First-principles data

At the PBEsol level, substitutional Cu in face-centered cubic Au (1 in 27) (remark: doubtful) shows a mean density of states in a window of roughly ±0.4 eV centred on E_F of 0.261 states/eV per atom.
At the PBE level, ScInAlBP₄ (Cm) (remark: doubtful: it includes the strain energy of another functional's geometry) shows a ΔE_f of -0.31 eV/atom.
According to r2SCAN, ordered W₁.₅Mo₀.₅Ru (Amm2) has a computed E_gap of 0.00 eV.
According to PBE, the (001) face of FeB (iron boride) (Pnma) (4.0 Å film) (remark: doubtful: it includes the strain energy of another functional's geometry) has a specific surface energy of 2.67 J m-2.
At the PET-OMAD-S (machine-learned potential) level, Ga₃PAsSb (Imm2) shows a G_Hill of 35.13 GPa, a VRH-averaged elastic modulus E of 88.88 GPa, a ν_VRH of 0.265, a Vickers hardness (empirical model) of 5.305 GPa, an isotropic aggregate V_P of 4.628 km/s and a polycrystalline shear wave velocity of 2.617 km/s.
According to PBEsol, substitutional Ga on the Ge site (site 1 of 2) in HfZrGe₂O₈ (C2) (1 in 4) (remark: doubtful: it relaxed to a cell whose proportions differ from the given one's by over 8%) has a net spin magnetisation per cell of 1 μB and a largest local magnetic moment (spin contribution) of 0.095 μB.
At the PBEsol level, NiAs-type AlAs (P6₃/mmc) (remark: doubtful) shows a mean density of states in a window of roughly ±0.4 eV centred on E_F of 0.220 states/eV per atom.
According to HSE06@PBE, an atomically thin sheet of BN (P6̄m2) (2 layers) (remark: doubtful) has a CBM depth below vacuum of 0.96 eV. In the lab, BN (cubic, F-43m) shows an electron affinity of -0.3 eV.
According to HSE06, the (11-20) surface of Mg4SiGe (R-3m) (6.7 Å film) (remark: doubtful: the step to a band edge, which was taken from another method's bands, may not hold here) has a computed E_gap of 0.00 eV.
At the PET-MAD-S 1.6 (machine-learned potential) level, Pb2Ge2SeS2Te3 (Cm) shows a frequency of the highest optical mode at Γ in the computed cell of 330.4 cm^-1.
According to r2SCAN, substitutional P on the S site (site 3 of 4) in WMo₃S₄Te₄ (P3m1) (1 in 16) (remark: doubtful: it includes the strain energy of another functional's geometry) has an energy of substitution of 1.35 eV.
At the LDA level, a neutral missing Al atom (site 2 of 4) in Ga₄Al₄P₇As (P3m1) (48-atom cell) (remark: doubtful: the moment doesn't fit the electron count, so bands are partly filled on this k-mesh) shows a net spin magnetisation per cell of 0.887 μB and a largest local magnetic moment (spin contribution) of 0.183 μB.